Formula  Symmetry  System  Functional  Remark  Result
cubic FeBe4Si  F-43m  -  HSE06  -  theoretical widest gap in the density of states around EF 1.359 eV; theoretical electronic gap between occupied and empty levels 1.359 eV
monoclinic ordered MoSe1.8Te0.2  Cm  -  r2SCAN+D3(BJ)  -  atomic volume 21.0 Å3/atom
Nb2Si  I4/mcm  (101) surface, 7.8 Å film  r2SCAN+SOC  -  electronic DOS in a window of about ±0.2 eV centered on the Fermi energy 0.796 states/eV per atom
rhombohedral Zn2GeO4  -  point defect V_O⁰ (site 2 of 4), 42-site supercell, all Δμ = 0 relative to the elemental phases  LDA  doubtful: it includes the strain energy of another functional's geometry  defect formation energy 4.44 eV